CoCu [P-3m1], (10-10) surface, t_film = 8.6 Å / LDA (VWN) / density of electronic states g(E) within roughly 0.2 eV on either side of the Fermi level 0.720 states/eV per atom / electron spin polarization in an energy window around EF -50.29 % / highest spin moment of any atom 1.677 μB
zinc-blende GaBi [F-43m] / LDA / density of electronic states g(E) within roughly 0.2 eV on either side of the Fermi level 0.102 states/eV per atom
SnSi2 [I4/mmm] / PBEsol / density of electronic states g(E) within roughly 0.2 eV on either side of the Fermi level 0.476 states/eV per atom
Zr2Ni [I4/mcm], (101) surface, t_film = 8.0 Å / PBEsol / density of electronic states g(E) within roughly 0.2 eV on either side of the Fermi level 1.214 states/eV per atom